Computed values

Q: What does PBE give for orthorhombic Cd3SSeTe in #44 (+2% biaxial strain in (001), no Poisson relaxation)?
A: The mean distance to the nearest neighbour is 2.709 Å, the shortest distance from Te to its first shell of neighbours is 2.860 Å and the longest distance from Te to its first shell of neighbours is 2.861 Å.